Calculated properties

Formula; System; Method; Remark; Result
low-density amorphous InGaZnO4 (4.75 g/cm³); "O atom (bonded to 1 Ga and 2 Zn; 3.13 Å from the defect) at interstitial H (charge -1; as H on metal; nearest metals Zn at 1.6 Å, Zn at 1.7 Å, Ga at 3.7 Å, In at 3.8 Å and Zn at 3.9 Å)"; r²SCAN; "not checked against measurements; a learned potential made the glass; usually not the lowest form at this charge; includes a lasting rearrangement of the glass; without the cell's charged background, about 0.2 eV higher per unit of positive charge; with the core hole its sign may differ"; "initial-state O 1s binding energy relative to the average for oxygen in the defect-free film -0.29 eV; initial-state O 1s core-level binding energy shift relative to the same atom in the defect-free structure -0.16 eV"
gas-phase formation of the bare Ru⁺ ion via e⁻ + Ru(PH3) → Ru⁺ + PH3 + 2e⁻; -; ωB97M-V//ωB97X-D3(BJ); "not checked against measurements; a species has a lower, rearranged form; an atom's spin-orbit lowering may be too small"; thermodynamic energy threshold E_thr at 0 K 8.14 eV
unimolecular decomposition of SiF2BrI(g) to SiF2I(g) and Br(g); -; PBE0-D3(BJ)//ωB97X-D3(BJ); not checked against measurements; dissociation energy at 0 K 3.93 eV
slab of Si(111) whose top-layer atoms are each capped with one H; etch step (*Si)GeF3 + HF(g) → *SiH + GeF4(g) (HF breaking the last Ge-Si back bond), 1.15 nm² cell; HSE06-D3(BJ)//r2SCAN+rVV10; not checked against measurements; "pre-reaction adsorption energy (negative = favorable) -0.31 eV; ΔE_rxn with reactants and products at infinite separation 0.54 eV; ΔE (separated reactants → adsorbed products) 0.31 eV; E_des of the gaseous product 0.23 eV"
gas-phase dissociative electron attachment e⁻ + SnMe2Br → SnMeBr⁻ + CH3; -; ωB97M-V//ωB97X-D3(BJ); not checked against measurements; thermodynamic energy threshold E_thr at 0 K 0.13 eV
Sn:ZrO2, tetragonal P42/nmc, 3.12% cation-site substitution with 3.12% O-site vacancies that are not charge-compensated; stress-free, one quasi-random Zr31SnO62 cell; LDA; not checked against measurements; one third of the trace of the optical dielectric tensor 5.98
amorphous Si3N4 with 4.3 F and 4.3 NH per nm²; "etch step (*N)SiF3 + H(g) → *NH + SiF3(g) (H• breaking the last Si-N back bond, from the N side; once the site has reacted with 2 HF), at a site with one Si that starts bonded to F at 1.57, F at 1.58, F at 1.58 and N at 1.67 Å, whose 1.67 Å bond breaks, 1.16 nm² cell"; transition-state theory on rev-vdW-DF2//r2SCAN+rVV10; "r2SCAN+rVV10 missed its lab check on barriers; a lower path may exist; its edge-sharing tetrahedra may be unusually reactive; one patch of a glass that a learned potential made; one site of one small amorphous model; semilocal DFT tends to lower or remove radicals' barriers; the surface is metastable, as it has a lower form"; "log₁₀ of the barrier-crossing rate (s⁻¹ per free site) from the gas phase at 25 °C and 1 Torr -11.9; log₁₀ of the barrier-crossing rate (s⁻¹ per free site) from the gas phase at 250 °C and 1 Torr -4.6; log₁₀ of the barrier-crossing rate (s⁻¹ per free site) from the gas phase at 600 °C and 1 Torr -0.8"
Ti solute atom at the [1-10]-axis Σ11 symmetric tilt CSL boundary on the (113) plane of fcc Rh; one solute atom per 0.84 nm²; r²SCAN; not checked against measurements; E_seg^FS (substitutional site in bulk Rh → as-cleaved surface site, negative = bound) 0.03 eV